crystal, space group, method, shear modulus [GPa], Young's modulus [GPa]
Bi₃Nd₁₀Te₃, "P6̄2m, #189", r2SCAN+rVV10, 34, 86
AlPd₆Nb, "P4/mmm, #123", r2SCAN, 88, 230
TiZn₂O₄, "Pnma, #62", r2SCAN, 27, 71
PbSc₂N, "P6₃/mmc, #194", r2SCAN, 72, 178